{"compound": "α-cristobalite SiO2(101) with 4.9 single silanols per nm², then modified (added HCl: 1.2 per nm²)", "system": "recoil ejection of H2O from the surface, kick along the outward normal to the group H2O as a whole, which has 1 O-Si bond to the surface and whose O lies 1.40 Å below the highest atom, 1.63 nm² cell at 0 K, one trajectory after a recoil of 7.274 eV", "method": "r2SCAN molecular dynamics", "remark": "may be off, as the trajectory didn't conserve energy well", "magnetic moment enclosed by the atom-centred spheres of the H2O at a simulation time of 6.38 fs [μB]": 0.00, "magnetic moment enclosed by the atom-centred spheres of the H2O at a simulation time of 13.99 fs [μB]": 0.00, "magnetic moment enclosed by the atom-centred spheres of the H2O at a simulation time of 24.44 fs [μB]": 0.00, "magnetic moment enclosed by the atom-centred spheres of the H2O at a simulation time of 39.95 fs [μB]": 0.00, "magnetic moment enclosed by the atom-centred spheres of the H2O at a simulation time of 56.24 fs [μB]": 0.00, "magnetic moment enclosed by the atom-centred spheres of the H2O at a simulation time of 76.67 fs [μB]": 0.00}